Computed values

Crystal	Space group	Theory	Remark	Energy of mixing from BaLaF5 and SrLaF5 in the C2/c structure [meV/atom]
BaSrLa<sub>2</sub>F<sub>10</sub>	C2, no. 5	BEEF-vdW	doubtful: the cell and its end members may not have kept one structure	2.174